Computed values

DD-PBE0 on HSE06 geometries predicts that a pair made of a Ga vacancy defect and H at an interstitial site in zinc-blende GaAs (space group F-43m) (charge 0, spin 1, about Cs symmetry, nucleus: As with 4 Ga at 2.45 to 2.48 Å, 4.08 Å from the atom with the most spin, mean of 2 alike) (remark: the ground state is unsure; the isotropic part lacks core polarization) has a ⁷⁵As isotropic hfcc of 9.89 MHz and a ⁷⁵As dipolar hyperfine coupling A$_{dip}$ (A∥ = A$_{iso}$ + 2A_dip) of 8.24 MHz.